| crystal | case | theory | remark | result |
|---|---|---|---|---|
| the second transition state in the aqueous cleavage of the Si-O bond of SiF-O at a bridgehead of the cage Si(OSiH2O)3SiH (a cluster model of SiO2) by F⁻ | 3 further explicit waters, etchant at 1 mol/L, associative path; at this point: Si-O breaks | ωB97M-V/SMD//B3LYP-D4 | - | Si-O WBO (bond to leaving group) 0.22; IAO partial charge of the central Si 2.00 e; IAO partial charge of the leaving oxygen atom -1.04 e |
| fourth transition structure for aqueous hydrolysis of Si-O in Si(OH)₃-OSi(OSiH₃)₃, as a cluster model of SiO₂ | 3 further explicit waters, in pure water, associative path; at this point: Si-O breaks | ωB97M-V/SMD//B3LYP-D4 | - | Si-O WBO (bond to leaving group) 0.19; IAO partial charge of the central Si 1.91 e; IAO partial charge of the leaving oxygen atom -0.87 e |
| second saddle point along the reaction coordinate for Si–O cleavage by OH⁻ in water (SiO₂ modeled as a Si(OH)F₂-OSiH₃ cluster) | no further explicit waters, etchant at 1 mol/L, associative path; at this point: Si-O breaks | ωB97M-V/SMD//B3LYP-D4 | - | Si-O WBO (bond to leaving group) 0.12; IAO partial charge of the central Si 2.04 e; IAO partial charge of the leaving oxygen atom -1.13 e |
| intermediate in the aqueous cleavage of the Si-O bond of Si(CH3)3-OH (a cluster model of a low-k organosilicate) by water (helped by H3PO4) | 3 further explicit waters, etchant at 1 mol/L, associative path; at this point: adduct | ωB97M-V/SMD//B3LYP-D4 | - | Si-O WBO (bond to leaving group) 0.29; IAO partial charge of the central Si 1.51 e; IAO partial charge of the leaving oxygen atom -0.72 e |
| first intermediate in the aqueous cleavage of the Si-O bond of Si(OH)3-OSn(OH)3 (a cluster model of a silicate of Sn) by HF | 3 further explicit waters, etchant at 1 mol/L, associative path; at this point: adduct | ωB97M-V/SMD//B3LYP-D4 | - | Si-O WBO (bond to leaving group) 0.73; IAO partial charge of the central Si 1.89 e; IAO partial charge of the leaving oxygen atom -1.05 e; Wiberg bond order of the new Si–F bond 0.44 |
| third transition state in the aqueous cleavage of the Si-O bond of SiF3-OTi(OH)3 (a cluster model of a silicate of Ti) by F⁻ | 3 further explicit waters, etchant at 1 mol/L, associative path; at this point: H transfer | ωB97M-V/SMD//B3LYP-D4 | - | Si-O WBO (bond to leaving group) 0.54; IAO partial charge of the central Si 1.96 e; IAO partial charge of the leaving oxygen atom -0.81 e |
| the second transition state in the aqueous cleavage of the Si-O bond of Si(OH)2F-OSi(OH)3 (a cluster model of SiO2) by HF2⁻ | no further explicit waters, etchant at 1 mol/L, associative path; at this point: Si-O breaks and H transfer | ωB97M-V/SMD//B3LYP-D4 | - | Si-O WBO (bond to leaving group) 0.25; IAO partial charge of the central Si 1.99 e; IAO partial charge of the leaving oxygen atom -0.95 e |
| second transition state in the aqueous cleavage of the Si-O bond of Si(OH)2-O in the ring Si(OH)2O(SiH2O)4 (a cluster model of SiO2) by HF with HCl | 3 further explicit waters, etchant at 1 mol/L, its parts already together, associative path; at this point: H transfer | ωB97M-V/SMD//B3LYP-D4 | - | Si-O WBO (bond to leaving group) 0.45; IAO partial charge of the central Si 1.92 e; IAO partial charge of the leaving oxygen atom -0.93 e |
| first intermediate in the aqueous cleavage of the Si-O bond of Si(OH)3-OB(OH)3⁻ (a cluster model of borosilicate glass) by F⁻ with NH4⁺ | 3 further explicit waters, etchant at 1 mol/L, its parts already together, associative path; at this point: adduct | ωB97M-V/SMD//B3LYP-D4 | - | Si-O WBO (bond to leaving group) 0.57; IAO partial charge of the central Si 1.89 e; IAO partial charge of the leaving oxygen atom -0.88 e; Wiberg bond order of the new Si–F bond 0.45 |
| the second transition state in the aqueous cleavage of the Si-O bond of SiF3-OAl(OH)2(H2O) (a cluster model of a silicate of Al) by acid hydrolysis with H3O⁺ | 3 further explicit waters, etchant at 1 mol/L, associative path; at this point: 2 H transfers | ωB97M-V/SMD//B3LYP-D4 | - | Si-O WBO (bond to leaving group) 0.69; IAO partial charge of the central Si 2.00 e; IAO partial charge of the leaving oxygen atom -0.98 e |
| intermediate 3 for the HF₂⁻-mediated scission of the Si–O bond in SiF₃–OSiH₃ (model cluster for SiO₂) in water | 6 further explicit waters, etchant at 1 mol/L, associative path; at this point: adduct | ωB97M-V/SMD//B3LYP-D4 | - | Si-O WBO (bond to leaving group) 0.41; IAO partial charge of the central Si 2.00 e; IAO partial charge of the leaving oxygen atom -0.86 e |
| the second transition state in the aqueous cleavage of the Si-O bond of Si(CH3)2(OH)-OSiH3 (a cluster model of a low-k organosilicate) by two HF | 3 further explicit waters, etchant at 1 mol/L, its parts already together, associative path; at this point: Si-O breaks and 2 H transfers | ωB97M-V/SMD//B3LYP-D4 | - | Si-O WBO (bond to leaving group) 0.39; IAO partial charge of the central Si 1.72 e; IAO partial charge of the leaving oxygen atom -0.93 e |
| intermediate in the aqueous cleavage of the Si-O bond of Si(CH2CH2CF3)(CH3)2-OSiH3 (a cluster model of a silylated oxide or low-k film) by HF | 3 further explicit waters, etchant at 1 mol/L, associative path; at this point: adduct | ωB97M-V/SMD//B3LYP-D4 | - | Si-O WBO (bond to leaving group) 0.48; IAO partial charge of the central Si 1.54 e; IAO partial charge of the leaving oxygen atom -1.01 e; Wiberg bond order of the new Si–F bond 0.31 |
| third transition state in the aqueous cleavage of the Si-O bond of Si(CH3)2-O in the ring Si(CH3)2O(SiH2O) (a cluster model of a low-k organosilicate) by H3PO4 | 3 further explicit waters, etchant at 1 mol/L, associative path; at this point: Si-O breaks | ωB97M-V/SMD//B3LYP-D4 | - | Si-O WBO (bond to leaving group) 0.36; IAO partial charge of the central Si 1.66 e; IAO partial charge of the leaving oxygen atom -0.85 e |
| intermediate in the aqueous cleavage of the Si-O bond of Si(OH)3-OC(O)CH3 (a cluster model of deposited SiO2) by water | 3 further explicit waters, in pure water, associative path; at this point: adduct | ωB97M-V/SMD//B3LYP-D4 | - | Si-O WBO (bond to leaving group) 0.47; IAO partial charge of the central Si 1.88 e; IAO partial charge of the leaving oxygen atom -0.66 e |
| TS2 (Si–O hydrolysis by H2O, SiO₂ model cluster Si(OH)₃-OSi(OH)₂F, aqueous phase) | 3 further explicit waters, in pure water, associative path; at this point: H transfer | ωB97M-V/SMD//B3LYP-D4 | - | Si-O WBO (bond to leaving group) 0.55; IAO partial charge of the central Si 1.89 e; IAO partial charge of the leaving oxygen atom -1.04 e |
| the second transition state in the aqueous cleavage of the Si-O bond of Si(OH)3-OH by H3PO4 | 1 further explicit water, etchant at 1 mol/L, associative path; at this point: H transfer | ωB97M-V/SMD//B3LYP-D4 | - | Si-O WBO (bond to leaving group) 0.54; IAO partial charge of the central Si 1.90 e; IAO partial charge of the leaving oxygen atom -0.74 e |
| second transition state in the aqueous cleavage of the Si-O bond of Si(OH)3-OGe(OH)3 (a cluster model of SiGe's oxide) by H2F3⁻ | 3 further explicit waters, etchant at 1 mol/L, associative path; at this point: H transfer | ωB97M-V/SMD//B3LYP-D4 | - | Si-O WBO (bond to leaving group) 0.45; IAO partial charge of the central Si 1.92 e; IAO partial charge of the leaving oxygen atom -0.88 e |
| intermediate in the aqueous cleavage of the Si-O bond of Si(OH)2-O in the ring Si(OH)2O(SiH2O)3 (a cluster model of SiO2) by H2F3⁻ | 3 further explicit waters, etchant at 1 mol/L, associative path; at this point: adduct | ωB97M-V/SMD//B3LYP-D4 | - | Si-O WBO (bond to leaving group) 0.50; IAO partial charge of the central Si 1.91 e; IAO partial charge of the leaving oxygen atom -1.01 e; Wiberg bond order of the new Si–F bond 0.50 |
| first TS of Si-O cleavage (SiO₂ cluster model Si(OH)₂F-OSi(OH)₃, etching species F⁻, aqueous) | 1 further explicit water, etchant at 1 mol/L, associative path; at this point: Si-F forms | ωB97M-V/SMD//B3LYP-D4 | - | Si-O WBO (bond to leaving group) 0.71; IAO partial charge of the central Si 1.98 e; IAO partial charge of the leaving oxygen atom -1.03 e; Wiberg bond order of the Si–F bond being formed 0.18 |
| first transition state in the aqueous cleavage of the Si-O bond of Si(OH)3-OSi(CH3)3 (a cluster model of a silylated oxide or low-k film) by H3PO4 | 3 further explicit waters, etchant at 1 mol/L, associative path; at this point: Si-O forms | ωB97M-V/SMD//B3LYP-D4 | - | Si-O WBO (bond to leaving group) 0.73; IAO partial charge of the central Si 1.89 e; IAO partial charge of the leaving oxygen atom -1.00 e; Wiberg bond order of the Si–O bond being formed 0.24 |
| first transition state in the aqueous cleavage of the Si-O bond of Si(OSiH3)2(OH)-OH (a cluster model of SiO2) by F⁻ with NH4⁺ | 3 further explicit waters, etchant at 1 mol/L, its parts already together, associative path; at this point: Si-F forms | ωB97M-V/SMD//B3LYP-D4 | - | Si-O WBO (bond to leaving group) 0.73; IAO partial charge of the central Si 1.89 e; IAO partial charge of the leaving oxygen atom -0.91 e; Wiberg bond order of the Si–F bond being formed 0.26 |
| second transition state in the aqueous cleavage of the Si-O bond of SiF-O at a corner of the cube Si8O12, whose other corners bear H (a cluster model of SiO2) by H3PO4 | 3 further explicit waters, etchant at 1 mol/L, associative path; at this point: Si-O breaks and 2 H transfers | ωB97M-V/SMD//B3LYP-D4 | - | Si-O WBO (bond to leaving group) 0.38; IAO partial charge of the central Si 1.94 e; IAO partial charge of the leaving oxygen atom -0.90 e |
| first intermediate in the aqueous cleavage of the Si-O bond of SiF3-OZr(OH)3 (a cluster model of a silicate of Zr) by H3PO4 | 3 further explicit waters, etchant at 1 mol/L, associative path; at this point: adduct | ωB97M-V/SMD//B3LYP-D4 | - | Si-O WBO (bond to leaving group) 0.72; IAO partial charge of the central Si 2.00 e; IAO partial charge of the leaving oxygen atom -0.89 e |
| second transition state in the aqueous cleavage of the Si-O bond of Si(OH)3-OB(OH)3⁻ (a cluster model of borosilicate glass) by H2F3⁻ | 3 further explicit waters, etchant at 1 mol/L, associative path; at this point: H transfer | ωB97M-V/SMD//B3LYP-D4 | continuum solvation is poor at so high a charge | Si-O WBO (bond to leaving group) 0.50; IAO partial charge of the central Si 1.90 e; IAO partial charge of the leaving oxygen atom -0.84 e |
| first reaction intermediate formed when HF breaks the Si-O bond of Si(OH)₂F-OSi(OH)₃ (a model cluster for SiO₂) in water | 4 further explicit waters, etchant at 1 mol/L, associative path; at this point: adduct | ωB97M-V/SMD//B3LYP-D4 | - | Si-O WBO (bond to leaving group) 0.67; IAO partial charge of the central Si 1.96 e; IAO partial charge of the leaving oxygen atom -1.02 e |
| second intermediate in the aqueous cleavage of the Si-O bond of Si(CH3)2(OH)-OSiH3 (a cluster model of a low-k organosilicate) by H2PO4⁻ | 3 further explicit waters, etchant at 1 mol/L, associative path; at this point: adduct | ωB97M-V/SMD//B3LYP-D4 | - | Si-O WBO (bond to leaving group) 0.54; IAO partial charge of the central Si 1.65 e; IAO partial charge of the leaving oxygen atom -1.02 e |
| fourth intermediate in the aqueous cleavage of the Si-O bond of SiF3-OGa(OH)2(H2O) (a cluster model of a silicate of Ga) by HF2⁻ | 3 further explicit waters, etchant at 1 mol/L, associative path; at this point: adduct | ωB97M-V/SMD//B3LYP-D4 | - | Si-O WBO (bond to leaving group) 0.24; IAO partial charge of the central Si 2.03 e; IAO partial charge of the leaving oxygen atom -0.68 e |
| fourth transition state in the aqueous cleavage of the Si-O bond of Si(NH2)3-OSiH3 (a cluster model of silicon oxynitride) by H2F3⁻ | 3 further explicit waters, etchant at 1 mol/L, associative path; at this point: Si-O breaks and H transfer | ωB97M-V/SMD//B3LYP-D4 | - | Si-O WBO (bond to leaving group) 0.15; IAO partial charge of the central Si 1.80 e; IAO partial charge of the leaving oxygen atom -0.91 e |
| second transition state in the aqueous cleavage of the Si-O bond of Si(OH)3-OB(OH)2 (a cluster model of borosilicate glass) by H3PO4 with H3O⁺ | 3 further explicit waters, etchant at 1 mol/L, its parts already together, associative path; at this point: H transfer | ωB97M-V/SMD//B3LYP-D4 | - | Si-O WBO (bond to leaving group) 0.45; IAO partial charge of the central Si 1.88 e; IAO partial charge of the leaving oxygen atom -0.78 e |
| third transition state in the aqueous cleavage of the Si-O bond of Si(OSiH3)2(OH)-OH (a cluster model of SiO2) by F⁻ with NH4⁺ | 3 further explicit waters, etchant at 1 mol/L, its parts already together, associative path; at this point: Si-O breaks and H transfer | ωB97M-V/SMD//B3LYP-D4 | - | Si-O WBO (bond to leaving group) 0.24; IAO partial charge of the central Si 1.93 e; IAO partial charge of the leaving oxygen atom -0.73 e |
| second saddle point along the reaction coordinate for Si–O cleavage by H₂F₃⁻ in water (SiO₂ modeled as a Si(OSiH₃)₂(OH)-OH cluster) | 3 further explicit waters, etchant at 1 mol/L, associative path; at this point: Si-O breaks | ωB97M-V/SMD//B3LYP-D4 | - | Si-O WBO (bond to leaving group) 0.22; IAO partial charge of the central Si 1.94 e; IAO partial charge of the leaving oxygen atom -0.74 e |